a perovskite cell of 8 BaTiO3 units with co-substitution of 1 Ba by La and 1 Ti by Sc (one quasi-random structure, cell and atomic positions fully optimized) was studied in DFT-LDA (remark: not checked against measurements), where its ΔEf w.r.t. 0.875 BaTiO3 + 0.125 LaScO3 (both perovskite) equals -3.2 meV per formula unit.